First-principles data

Compound & System & Functional & Remark & Result \\
\hline
β-Si3N4(0001) with surface group densities of 6.0 nm⁻² for NH2 and 6.0 nm⁻² for NH & etch step (*N)2SiF2 + HF(g) + MeOH(g) → (*N)SiF3 + *NH + CH3OH(g) (HF breaking the Si-N back bond, with MeOH as the proton's relay; once the site has reacted with 1 HF; the site also has a dative bond to *NH2), in-plane cell area of 1.50 nm² & r2SCAN+rVV10 & the product has a lower form & highest occupied eigenvalue of the reacted slab, referenced to the vacuum level, with no gas-phase products present -4.53 eV; E_LUMO of the reacted slab (E_vac = 0, any gas product removed) -0.58 eV \\
α-cristobalite SiO2(101) with 4.9 single silanols per nm² & etch step (*O)SiF2(CH3) + H2O(g) → *OH + SiF2(CH3)(OH)(g) (H2O breaking the last Si-O back bond), 1.63 nm² cell & r2SCAN+rVV10 & - & highest occupied eigenvalue of the reacted slab, referenced to the vacuum level, with no gas-phase products present -8.33 eV; E_LUMO of the reacted slab (E_vac = 0, any gas product removed) -1.61 eV; change in outward dipole moment per cell after the reaction step and removal of any gaseous product, relative to the surface before the step -0.16 e Å \\